DFT results

Formula & System & Functional & Remark & Initial-state Ga 1s binding-energy shift (relative to its element's mean in the defect-free film) [eV] & Initial-state Ga 1s binding-energy shift (relative to the same atom without the defect) [eV] \\
\hline
InGaZnO$_4$ (amorphous, low density, 5.53 g/cm³) & Ga atom (bonded to 4 O; 3.89 Å from the defect) at an O vacancy (charge +2; the missing O was bonded to 2 In and 1 Zn; nearest metals In at 2.2 Å, In at 2.4 Å, Zn at 2.6 Å, Zn at 3.7 Å and Zn at 3.7 Å) & r2SCAN & not checked against measurements; a learned potential made the glass; without the cell's charged background, about 0.2 eV higher per unit of positive charge; with the core hole its sign may differ & -0.32 & 0.00 \\
amorphous In-Ga-Zn oxide (In:Ga:Zn = 1:3:2) & Ga atom (bonded to 4 O; 2.39 Å from the defect) at interstitial H (charge -1; as a hydroxyl; nearest metals Ga at 2.4 Å, Ga at 2.5 Å, Ga at 2.5 Å, Ga at 2.7 Å and In at 3.3 Å) & r2SCAN & not checked against measurements; a learned potential made the glass; it may ionize in a larger cell; metals trap two of the electrons, and in HSE06 such forms are almost never as stable as charge +1; without the cell's charged background, about 0.2 eV higher per unit of positive charge; with the core hole its sign may differ & -0.11 & 0.41 \\
non-crystalline In-Ga oxide of metal composition In:Ga = 1:2 & Ga atom (bonded to 4 O; 3.37 Å from the defect) at an O vacancy (charge 0; the missing O was bonded to 2 In and 2 Ga; nearest metals Ga at 1.5 Å, In at 1.9 Å, In at 2.3 Å, Ga at 2.5 Å and Ga at 3.4 Å) & r2SCAN & not checked against measurements; a learned potential made the glass; with the core hole its sign may differ & -0.47 & -0.04 \\
non-crystalline Ga$_2$O$_3$ & Ga atom (bonded to 4 O; 3.40 Å from the defect) at interstitial H (charge -1; as H on metal; nearest metals Ga at 1.5 Å, Ga at 2.3 Å, Ga at 3.0 Å, Ga at 3.4 Å and Ga at 3.5 Å) & r2SCAN & not checked against measurements; a learned potential made the glass; usually not the lowest form at this charge; includes a lasting rearrangement of the glass; without the cell's charged background, about 0.2 eV higher per unit of positive charge; with the core hole its sign may differ & -0.17 & -0.28 \\
amorphous In-Ga-Zn-O (In:Ga:Zn = 1:4:1) & Ga atom (bonded to 5 O; 3.46 Å from the defect) at an O vacancy holding one H (charge -1; as H on metal; the missing O was bonded to 1 In and 2 Ga; nearest metals Ga at 1.7 Å, In at 1.8 Å, Ga at 2.3 Å, Ga at 3.2 Å and Ga at 3.3 Å) & r2SCAN & not checked against measurements; a learned potential made the glass; metals trap two of the electrons, and in HSE06 such forms are almost never as stable as charge +1; without the cell's charged background, about 0.2 eV higher per unit of positive charge; with the core hole its sign may differ & -0.28 & 0.09 \\
amorphous In-Ga-Zn oxide (In:Ga:Zn = 5:1:3) & Ga atom (bonded to 4 O; 3.09 Å from the defect) at interstitial H (charge -1; as a hydroxyl; nearest metals Zn at 2.3 Å, Zn at 2.6 Å, Zn at 2.6 Å, In at 2.7 Å and Ga at 3.0 Å) & r2SCAN & not checked against measurements; a learned potential made the glass; it may ionize in a larger cell; metals trap two of the electrons, and in HSE06 such forms are almost never as stable as charge +1; without the cell's charged background, about 0.2 eV higher per unit of positive charge; with the core hole its sign may differ & 0.39 & 0.08 \\
amorphous In-Ga-Zn-O (In:Ga:Zn = 1:2:1) & Ga atom (bonded to 5 O; 3.61 Å from the defect) at an O vacancy holding one H (charge +1; as H on metal; the missing O was bonded to 1 Ga and 3 Zn; nearest metals Zn at 1.7 Å, Zn at 1.9 Å, Zn at 2.1 Å, Ga at 2.7 Å and In at 3.5 Å) & r2SCAN & not checked against measurements; a learned potential made the glass; without the cell's charged background, about 0.2 eV higher per unit of positive charge; with the core hole its sign may differ & -0.24 & 0.04 \\
amorphous In-Ga-Zn-O (In:Ga:Zn = 2:2:1) & Ga atom (bonded to 4 O; 2.69 Å from the defect) at interstitial H (charge +1; as a hydroxyl; nearest metals Ga at 2.4 Å, In at 2.5 Å, Ga at 2.7 Å, Ga at 2.8 Å and In at 3.2 Å) & r2SCAN & not checked against measurements; a learned potential made the glass; without the cell's charged background, about 0.2 eV higher per unit of positive charge; with the core hole its sign may differ & -0.23 & -0.03 \\
amorphous In-Ga-Zn-O (In:Ga:Zn = 4:2:3) & Ga atom (neighbours O at 1.85, 1.85 and 1.89 Å; H at 1.60 Å; nearest metal Zn at 2.89 Å; 1.6 Å from the defect) at interstitial H (charge -1; as H on metal; nearest metals Ga at 1.6 Å, Zn at 2.0 Å, In at 2.7 Å, Zn at 3.0 Å and Zn at 3.3 Å) & r2SCAN & not checked against measurements; a learned potential made the glass; usually not the lowest form at this charge; without the cell's charged background, about 0.2 eV higher per unit of positive charge; with the core hole its sign may differ & -0.06 & -0.27 \\
non-crystalline In-Ga oxide of metal composition In:Ga = 1:5 & Ga atom (bonded to 5 O; 3.97 Å from the defect) at interstitial H (charge -1; as H on metal; nearest metals Ga at 1.7 Å, Ga at 1.8 Å, Ga at 2.3 Å, Ga at 2.8 Å and In at 3.3 Å) & r2SCAN & not checked against measurements; a learned potential made the glass; usually not the lowest form at this charge; without the cell's charged background, about 0.2 eV higher per unit of positive charge; with the core hole its sign may differ & -0.53 & -0.03 \\
amorphous Ga-Zn oxide (Ga:Zn = 5:1) & Ga atom (bonded to 3 O and 1 H; to 4 O without the defect; 1.84 Å from the defect) at an O vacancy holding two H (charge +2; as one H on metal and a hydroxyl; the missing O was bonded to 3 Ga; nearest metals Ga at 1.8 Å, Ga at 1.9 Å, Ga at 2.2 Å, Ga at 3.4 Å and Ga at 3.7 Å) & r2SCAN & not checked against measurements; a learned potential made the glass; without the cell's charged background, about 0.2 eV higher per unit of positive charge; with the core hole its sign may differ & 0.95 & 0.78 \\
amorphous In-Ga-Zn-O (In:Ga:Zn = 2:3:1) & Ga atom (bonded to 5 O; 3.97 Å from the defect) at an O vacancy holding two H (charge 0; as two H on metals; the missing O was bonded to 1 In and 2 Ga; nearest metals Ga at 1.8 Å, In at 2.1 Å, Ga at 2.5 Å, Zn at 3.3 Å and Ga at 3.4 Å) & r2SCAN & not checked against measurements; a learned potential made the glass; with the core hole its sign may differ & -0.36 & -0.04 \\
amorphous In-Ga-Zn-O (In:Ga:Zn = 2:1:1) & Ga atom (bonded to 4 O; 3.59 Å from the defect) at an O vacancy holding two H (charge 0; as two H on metals; the missing O was bonded to 2 Ga and 1 Zn; nearest metals Ga at 1.9 Å, Zn at 1.9 Å, Ga at 2.2 Å, Ga at 2.8 Å and In at 3.6 Å) & r2SCAN & not checked against measurements; a learned potential made the glass; includes a lasting rearrangement of the glass; with the core hole its sign may differ & 0.02 & 0.04 \\
non-crystalline In-Ga oxide of metal composition In:Ga = 3:1 & Ga atom (bonded to 5 O; 3.42 Å from the defect) at interstitial H (charge -1; as H on metal; nearest metals Ga at 1.5 Å, In at 2.3 Å, In at 2.5 Å, In at 3.3 Å and Ga at 3.4 Å) & r2SCAN & not checked against measurements; a learned potential made the glass; usually not the lowest form at this charge; includes a lasting rearrangement of the glass; without the cell's charged background, about 0.2 eV higher per unit of positive charge; with the core hole its sign may differ & 0.00 & 0.02 \\
amorphous In-Ga-Zn-O (In:Ga:Zn = 1:1:2) & Ga atom (bonded to 4 O; 3.94 Å from the defect) at an O vacancy holding one H (charge +1; as H on metal; the missing O was bonded to 1 In and 2 Zn; nearest metals Zn at 1.8 Å, Zn at 1.9 Å, In at 2.8 Å, Zn at 2.8 Å and Zn at 3.3 Å) & r2SCAN & not checked against measurements; a learned potential made the glass; without the cell's charged background, about 0.2 eV higher per unit of positive charge; with the core hole its sign may differ & -0.09 & -0.02 \\
amorphous In-Ga oxide (In:Ga = 1:1) & Ga atom (bonded to 4 O; to 5 O without the defect; 2.36 Å from the defect) at an O vacancy holding one H (charge +1; as H on metal; the missing O was bonded to 2 In and 2 Ga; nearest metals In at 2.2 Å, Ga at 2.4 Å, Ga at 2.4 Å, In at 2.8 Å and Ga at 3.4 Å) & r2SCAN & not checked against measurements; a learned potential made the glass; without the cell's charged background, about 0.2 eV higher per unit of positive charge; with the core hole its sign may differ & 0.14 & 0.00 \\